α-cristobalite SiO2(101) with 4.9 single silanols per nm², band of the Si-O stretch of OH bonded to Hf and Si (one mode per cell) at the reacting site after the step Hf-O-H* + TiCl4 → Hf-O-TiCl3* + HCl (earlier: HfCl4 binds at O-H and loses Cl as HCl, then H2O replaces the grafted group's Cl with OH, releasing HCl (three times)), 1.6 nm² cell by r2SCAN+rVV10 (remark: the product may have lower forms; less sure, as it couples to atoms that were held) -> weight of the assigned motion in the band 78 %